When Sc-doped wurtzite AlN with Sc on 27.1% of cation sites ((0001)-oriented film at +1% biaxial strain, single Al35Sc13N48 special quasirandom structure) is calculated with PBEsol (remark: not checked against measurements), the static dielectric tensor component ε11 = ε22 at constant strain (3 ∥ c) is 9.82 and the εzz (static, z ∥ c) at constant strain is 13.73.